First-principles data

HfGe₂SiO₈ in C2/m by SevenNet-0+D3(BJ) (machine-learned potential) → lowest Γ-point phonon frequency excluding acoustic modes (imaginary reported as negative) 96.68 cm-1